DFT results

Formula; Space group; Case; Method; Theoretical widest gap near the Fermi level [eV]; Theoretical gap between filled and empty levels [eV]
ordered Sn1.5GeSi0.5N4; R3m, no. 160; point defect O_N (site 1 of 4), 1 in 32; r2SCAN+D3(BJ); 1.107; 0.000